Simulation summary

1. w-aluminum nitride, Al-site Mn, charge state +2, 2 unpaired electrons: HSE06 on-site force constant of Mn (softest direction) 26.0 eV/Å², on-site force constant of Mn (intermediate direction) 30.2 eV/Å², on-site force constant of Mn (stiffest direction) 30.2 eV/Å²
2. SrTiO3 perovskite, (001) film at 0% biaxial strain, space group Cc, pseudocubic axes a ≤ b, single domain at 0 K and fixed strain: r²SCAN+rVV10 with PBEsol's Born charges and ε∞ (remark: this method missed its lab check; a very soft mode makes the permittivity uncertain normal to the film; functionals disagree on how polar it is; the cell is polar, so this may be a frozen ferroelectric's response; its symmetry isn't settled; omits the quantum motion that keeps real SrTiO3 non-polar) lowest principal static permittivity 271, middle principal static permittivity 491, highest principal static permittivity 700